DFT results

fluorine-passivated α-Al<sub>2</sub>O<sub>3</sub>(0001) with 10.2 fluorine atoms per nm², ligand transfer F* + AlCl(CH3)2 → CH3* + AlFCl(CH3), which hands CH3 to a top Al atom (originally bonded to 2 O and 2 F; already with 1 CH3 in place of as many F), surface unit cell of 1.37 nm²; r2SCAN+rVV10 (remark: the ligand ends on another atom; the starting surface has a lower form); C···Al distance in the product between the atoms meant to bond 4.83 angstrom